Calculated properties

compound, space group, method, remark, result
Nb6PtCu(211) surface, "Pm-3, #200", r²SCAN, -, E_surf 2.42 J m-2
Rh3PtH, "Pm-3m, #221", r²SCAN, the magnetic order is undecided, maximum local magnetic moment 0.51 Bohr magnetons; Js 0.42 T; magnitude of the spin polarization at the Fermi level 30 %; energy of the lowest non-ferromagnetic order relative to the ferromagnetic state 0.0 meV per magnetic atom